At the LAK level, the yttrium ruthenium phosphide YRu<sub>6</sub>P<sub>4</sub> (P-6m2) shows a volume of 14.4 Å³/atom.

According to SCAN+rVV10, GeSiC<sub>3</sub> (R-3m) has a volume of 10.2 Å³/atom.

At the SevenNet-l3i5 (machine-learned potential) level, Fe<sub>8</sub>SbAs<sub>2</sub>P (Imm2) shows a volume of 13.1 Å³/atom.

According to GFN1-xTB (tight binding), Al4P2AsSb (Amm2) has a volume of 22.2 Å³/atom.